Hf4ON (space group P21/c) by r2SCAN -> formation enthalpy -1.62 eV/atom
tetragonal silver copper gallium selenide (AgCuGa<sub>2</sub>Se<sub>4</sub>) (space group #121) by HSE06 -> formation enthalpy -0.58 eV/atom